Computed values

With MS0, we obtain for a zirconium dopant on a lead site in lead dioxide (Pnma) (1 in 8) (remark: doubtful: the average over energy may be far from the value at the Fermi level itself, and can even change the other way) a density of states within about 0.4 eV of the Fermi energy of 0.334 states/eV per atom. With vdW-DF3-opt2, we obtain for CuNiCoTi (Pmmm) a density of states within about 0.4 eV of the Fermi energy of 0.446 states/eV per atom. Calculations on a neutral rhodium self-interstitial in RhYBC (P4/nmm) (32-atom cell) with PBEsol yield a density of states within about 0.4 eV of the Fermi energy of 0.426 states/eV per atom. With LDA, we obtain for a neutral vacancy on the zinc sublattice in ZnAgPd2 (Fm-3m) (32-atom cell) a density of states within about 0.4 eV of the Fermi energy of 0.242 states/eV per atom. Calculations on a copper dopant on a cobalt site in CoRh2Sb (I4/mmm) (1 in 8) with PBEsol yield a density of states within about 0.4 eV of the Fermi energy of 0.804 states/eV per atom, a spin polarization near the Fermi level of -38.53 %, a total magnetic moment per cell of 13.83 μB and a maximum spin magnetic moment on a single atom of 1.621 μB. With SCAN+rVV10, we obtain for BaSr2Mg (C2/m) a density of states within about 0.4 eV of the Fermi energy of 1.095 states/eV per atom. Calculations on Co2FeS4 (I4_1/amd) with SOGGA yield a density of states within about 0.4 eV of the Fermi energy of 0.658 states/eV per atom. With r²SCAN+rVV10+SOC, we obtain for a neutral vacancy on the silver sublattice in AgPd2Mg (P4/mmm) (32-atom cell) a density of states within about 0.4 eV of the Fermi energy of 0.312 states/eV per atom. Calculations on an aluminum dopant on a silicon site (next to 6 Pd and 3 Zr) in PdZrSi (P31m) (1 in 9) with PBEsol yield a density of states within about 0.4 eV of the Fermi energy of 0.513 states/eV per atom. Calculations on Sb substituting for Sn in GeSi2C2Sn (P63mc) (1 in 8) with r²SCAN+SOC yield a density of states within about 0.4 eV of the Fermi energy of 0.161 states/eV per atom. Calculations on a neutral gallium antisite on the magnesium site in Ga6ZrMg (P4/mmm) (32-atom cell) with r2SCAN yield a density of states within about 0.4 eV of the Fermi energy of 0.346 states/eV per atom. With optB88-vdW, we obtain for a neutral tin antisite on the nickel site in SnInNi3Se2 (R-3m) (28-atom cell) a density of states within about 0.4 eV of the Fermi energy of 0.527 states/eV per atom.